DFT results

1. half-Heusler TiPdGe, neutral Ti_Ge defect, 24-atom supercell, elemental reference states: r2SCAN formation energy 2.9 eV
2. MgHfPd2 [P63/mmc, #194], neutral Pd_Mg defect, supercell of 32 atoms: optB86b-vdW density of states within about 0.4 eV of the Fermi level 0.544 states/eV per atom
3. CaRu2S6 [P-31m]: PBEsol+DMFT largest lasting moment of a d shell in the paramagnet 0.038 μB, largest instantaneous moment of a d shell 1.334 μB
4. In2TeSe [P-3m1, #164]: rMS-RPBEl (remark: doubtful: it includes the strain energy of another functional's geometry) formation energy -0.4 eV per atom